Calculations on TlAuS₂ [Cmcm, No. 63] with HSE yield a volume of 31 Å³ per atom. Calculations on AgHg₂GaSe₂S₂ [P1, No. 1] with PET-OMAD-S (machine-learned potential) yield a formation energy of -0.3 eV per atom. With PBEsol+DMFT, we obtain for ThCr2Si2-type SmCo₂P₂ (uniaxial strain ∥ [001]: +0.8%) (remark: 4f levels left out) a calculated band gap of 0.0 eV. With HSE, we obtain for NaAgTlPO₄ [I-4, No. 82] a formation energy of -1.7 eV per atom. Calculations on RuS₄ [C2/c, No. 15] with r2SCAN+D3(BJ) yield a density of 3.474 g/cm³, a mean distance to the nearest neighbour of 2.068 Å, a lattice constant a of 10.74 Å, a lattice constant b of 5.225 Å, a lattice constant c of 7.949 Å and a β of the conventional cell of 100.6 °. With r2SCAN+D3(BJ), we obtain for C₆H₁₀INO₂ [P-1, No. 2] (at 2 GPa) a calculated band gap of 4.0 eV. Calculations on CdHf₂Mo [P4/mmm, No. 123] with GGA-PBEsol yield an elastic constant C13 of 98.30 GPa, an elastic constant C33 of 139.1 GPa, an elastic constant C44 of 54.25 GPa, a Poisson's ratio (Hill average) of 0.323, a longitudinal speed of sound in a polycrystal of 3.995 km/s and a transverse speed of sound in a polycrystal of 2.042 km/s. With r²SCAN, we obtain for AgCu₂PTe₄ [I-42m, No. 121] a volume of 27 Å³ per atom.